First-principles data

quadruple perovskite CaCu3Mn4O12 (No. 204)
functional: r2SCAN meta-GGA
cell parameter a: 7.215 Å
experiment: a = 7.241 Å (cubic perovskite-like, X-ray diffraction)

Ti2VMo2 (No. 166)
functional: r2SCAN meta-GGA
cell parameter a: 4.424 Å
c lattice constant: 13.62 Å
ρ: 7.304 g/cm^3
mean distance to the closest neighbouring atom: 2.649 Å
minimum interatomic distance: 2.597 Å

GaAl3P3Sb (No. 156)
functional: r2SCAN meta-GGA
cell parameter a: 3.975 Å
c lattice constant: 13.16 Å

YP5 (No. 11)
functional: r2SCAN meta-GGA
cell parameter a: 4.968 Å
cell length b: 9.420 Å
c lattice constant: 5.368 Å

chalcopyrite CuBSe2 (No. 122)
functional: r2SCAN meta-GGA
cell parameter a: 5.290 Å
c lattice constant: 9.663 Å

Hg2Zn2SeTe3 (Pm), I substituting for Se (site 1 of 2), 1 in 4
functional: r2SCAN meta-GGA
cell parameter a: 7.704 Å
cell length b: 4.456 Å
c lattice constant: 14.84 Å
⟨d⟩ from the doped site to its 4 NNs: 3.147 Å
volumetric strain based on volume per atom: 3.610 %

Cu2CdGeSTe3 (No. 8)
functional: r2SCAN meta-GGA
cell parameter a: 8.487 Å
cell length b: 8.523 Å
c lattice constant: 7.124 Å

ordered Cd0.25Hg0.75S (No. 31)
functional: r2SCAN meta-GGA
cell parameter a: 8.380 Å
cell length b: 7.259 Å
c lattice constant: 6.838 Å

Y2CBr2 (R-3m), As substituting for C, 1 in 7
functional: r²SCAN+D3(BJ)
cell parameter a: 3.795 Å
c lattice constant: 29.16 Å
⟨d⟩ from the doped site to its 6 NNs: 2.766 Å
volumetric strain based on volume per atom: 2.531 %

Cu10Sn3 (No. 176), nickel-on-copper substitution (NiCu) (site 2 of 4), 1 out of 20
functional: r2SCAN meta-GGA
cell parameter a: 7.245 Å
c lattice constant: 7.888 Å
⟨d⟩ from the doped site to its 11 NNs: 2.614 Å
volumetric strain based on volume per atom: -0.480 %

ZrCu4Al (No. 216), silicon-on-aluminum substitution (SiAl), 1 out of 4
functional: r2SCAN meta-GGA
cell parameter a: 6.908 Å
⟨d⟩ from the doped site to its 16 NNs: 2.899 Å
volumetric strain based on volume per atom: -0.271 %

La5Ag3 (No. 123)
functional: r2SCAN meta-GGA
cell parameter a: 3.836 Å
c lattice constant: 16.27 Å
ρ: 7.062 g/cm^3
mean distance to the closest neighbouring atom: 3.281 Å
minimum interatomic distance: 3.263 Å